According to DFT (PBEsol), tetragonal Ba₃Sr₃Pb₂SO [I4̄2m, tetragonal] (remark: doubtful: it includes the strain energy of another functional's geometry) has an energy relative to the composition-weighted average of Ba₃Sr₃Pb₂O₂ and Ba₃Sr₃Pb₂S₂ in their P4̄m2 forms of 1.033 meV atom⁻¹.